| Crystal | Space group | System | Method | Remark | Result |
|---|---|---|---|---|---|
| reaction Ti(CH3)2(Cp)* → Ti(CH3)(Cp)* + CH3* on Si-terminated TiSi(210) (axes b < c < a) | - | - | rev-vdW-DF2 | this method missed its lab check | intrinsic activation energy of the surface step, from the adsorbed reactant 0.50 eV |
| pristine Ru(0001) | - | band of the skeletal bend at C bonded to two C and O (mixed with the rock of CH3 bonded to C; the 2nd highest in wavenumber of 4 such; 2 modes per cell) at the reacting site after the step Cu(acac)2 → Cu(acac)* + acac*, 1.0 nm² cell | r2SCAN+rVV10 | the product may have lower forms | contribution of the assigned motion to the band 48 % |
| cubic GaAs | - | Ga-site Co, charge -1, spin 3/2, about Td symmetry, nucleus: Ga with 4 As at 2.45 to 2.46 Å, 6.92 Å from the atom with the most spin, mean of 12 alike | HSE | the isotropic part lacks core polarization | ⁶⁹Ga principal hyperfine coupling constant (smallest in magnitude) 0.91 MHz; gallium-69 hyperfine parameter along the principal axis of second-strongest coupling 0.93 MHz; principal value of A(⁶⁹Ga) with the greatest magnitude 1.12 MHz |
| unpassivated surface of amorphous InGaZnO4 | - | etch step Cl2(g) → Cl (on 1 O) + Cl (on 1 Zn) (Cl2 breaking its Cl-Cl bond), 1.16 nm² cell | r2SCAN+rVV10 | one patch of a glass that a learned potential made; the molecule's bond ends only stretched, and its full parting wasn't followed | change in surface-normal dipole per cell with products adsorbed vs. the pre-reaction surface (outward positive) -0.07 e Å |
| amorphous Ga-Zn oxide (Ga:Zn = 2:1) | - | O atom (bonded to 1 Ga and 2 Zn at 1.82 to 1.95 Å), defect-free, quenched sample 8 | r2SCAN with semicore states | such values missed their lab check; a learned potential made the glass | ¹⁷O QCC (C_Q) 4.91 MHz |
| clean Ge(001)-(2×1) apart from the reaction site | - | reaction Br* + H* → HBr(g) (recombinative desorption) at the two atoms of one dimer (Ge-Br and Sn-H), 2.56 nm² cell | HSE06-D3(BJ)//r2SCAN+rVV10 | not checked against measurements | energy change of reaction, final state = separated products 1.77 eV; ΔE_rxn (adsorbed products, before desorption) 1.35 eV; energy needed to release the adsorbed product into the gas phase 0.41 eV |
| gaseous InH3(OH2) | - | name: aquatrihydridoindium | binary-encounter-Bethe (BEB) theory on G0W0 levels//ωB97X-D3(BJ) | this method missed its lab check | maximum of the total ionization cross section σ_ion(E) for electron collisions 8.31 Å² |
| zinc-blende GaP | - | P interstitial, charge 0, Cs symmetry, local vibrational mode: the 2nd highest of 3 found about its light atoms | r²SCAN | less sure, as it changed much with one k-point; may lie within the host's longitudinal optical band | harmonic wavenumber 414 cm^-1 |
| a-In-Zn-O (cation ratio In:Zn = 1:3) | - | O atom (bonded to 4 Zn; 3.68 Å from the defect) at interstitial H (charge -1; as a hydroxyl; nearest metals Zn at 2.4 Å, Zn at 2.9 Å, In at 2.9 Å, Zn at 2.9 Å and In at 3.0 Å) | HSE06 on r2SCAN geometries | such values missed their lab check; a learned potential made the glass; it may ionize in a larger cell; metals trap two of the electrons, and in HSE06 such forms are almost never as stable as charge +1; includes a lasting rearrangement of the glass | ¹⁷O QCC (C_Q) 2.80 MHz |
| α-cristobalite SiO2(101) with a single-silanol surface concentration of 4.9 × 10¹⁴ cm⁻² | - | reaction Ga-O-H* + ZrCl4 → Ga-O-ZrCl3* + HCl (next cycle's ligand exchange; following O-H* + GaMe3 → O-GaMe2* + CH4 and then O-GaMe2* + H2O → O-GaMe(OH)* + CH4 and then O-GaMe(OH)* + H2O → O-Ga(OH)2* + CH4; the grafted Ga is bonded to one O and one OH of the surface), 1.63 nm² cell | HSE06-D3(BJ)//r2SCAN+rVV10 | the starting surface has a lower form | energy of the slab's lowest unoccupied state relative to the vacuum level after reaction and removal of any gas-phase product -2.73 eV |
| hydroxylated m-HfO2(-111) termination (per nm²: 2.3 terminal OH, 2.3 μ-OH, 2.3 H2O) | - | surface Hf atom (bonded to 6 O, and to N of the adsorbate; 1.9 Å below the adsorbate-free surface's top heavy atom) beside the adsorbed product of the step O-H* + Zr(NMe2)4 → O-Zr(NMe2)3* + HNMe2, coverage 0.76 per nm² | HSE06 ΔSCF on r2SCAN+rVV10 geometries | its lab check passed, but had no case like this; its calibration, in a metal, may not carry over; the product may have lower forms; less sure for a transition metal in a compound | Hf 4f7/2 core-level binding energy (CLBE, from the surface's pre-adsorption vacuum level, aligned to one measured peak) 21.14 eV |
| formation of C5H5* and SiI3* from cyclo[CH(SiI3)CHCHCHCH]* on silicon-terminated HfSi(210) (axis convention b < c < a) | - | - | harmonic transition-state theory on optB88-vdW//rev-vdW-DF2 | the same calculation in rev-vdW-DF2 missed its lab check on barriers; an adsorbate has partly split; it probably has a faster way to split; further bonds break past the saddle | log10 of the reverse rate constant in s⁻¹ at 300 °C, per site at unit coverages -4.2 |
| short-circuited V/PbZr0.5Ti0.5O3/V heterostructure (tetragonal P4mm film, all layers (001)-oriented) | - | 16 cation planes thick, ending in (Zr,Ti)O2 below and PbO above, ordered alloy, bcc V strained to fit the film, single domain, at the bottom electrode | r2SCAN+rVV10 | this method missed its lab check; the electrode is strained by up to 5.3%; a band edge is near the Fermi level in r2SCAN+rVV10, so carriers may spill into the film; an interface reacted; carriers spilled into the film in r2SCAN+rVV10, so barriers and fields reflect a pinned band edge, not the interface; includes any change in the interface's bonding | change in the interfacial barrier EC − EF on ferroelectric switching (P away from minus toward the electrode) 0.48 eV; λ_eff of the electrode/film interface 0.027 Å |
| bare InN(11-20) surface | - | reaction Ga(C2H5)3(g) → Ga(C2H5)2* + C2H5* (dissociative adsorption; Ga(C2H5)2 goes to the N atom and C2H5 to the In atom) at two bonded surface atoms (bare In and bare N), 1.40 nm² cell | RPBE//r2SCAN+rVV10 | r2SCAN+rVV10 missed its lab check on barriers | activation barrier relative to the adsorbed state 0.15 eV; ETS − E(separated reactants) -0.19 eV; reverse barrier height Eb,rev 0.38 eV |
| hexagonal La2O3 | P-3m1 | La-site Zn, charge -2, spin 1/2, about Cs symmetry, nucleus: La with 7 O at 2.38 to 2.74 Å, 5.51 Å from the atom with the most spin, mean of 2 alike | HSE | this charge is never the stable one; the isotropic part lacks core polarization | ¹³⁹La isotropic hyperfine coupling constant 24.4 MHz; ¹³⁹La dipolar hyperfine term A_dip (A∥ = A_iso + 2A_dip) 1.11 MHz |
| missing nitrogen atom with 2 added hydrogen atoms near the Si(001)/Si3N4 interface | - | 2.1 Å into the amorphous Si3N4 from interface 1 | HISS | one site in one model; the defect moves or rebonds away from this site; not checked against measurements | energy required to remove 2 H as free atoms, with the charge staying at +1 4.30 eV; Eb relative to 2 isolated H atoms (Eb > 0 if bound), EF at the valence band maximum of Si 5.26 eV |